a-WO₃ surface (4.1 OH nm⁻²) representing the native oxide of tungsten, RuO4 adsorbed, A = 1.46 nm² per cell
functional: transition-state theory on rev-vdW-DF2//r2SCAN+rVV10
remark: not checked against measurements; one patch of a glass that a learned potential made
Arrhenius activation energy of molecular desorption at 250 °C: 0.38 eV
base-10 logarithm of the rate constant for desorption of the intact molecule in s⁻¹ at 150 °C: 11.1
base-10 logarithm of the rate constant for desorption of the intact molecule in s⁻¹ at 250 °C: 12.0
base-10 logarithm of the rate constant for desorption of the intact molecule in s⁻¹ at 350 °C: 12.6
base-10 logarithm of the rate constant for desorption of the intact molecule in s⁻¹ at 450 °C: 13.0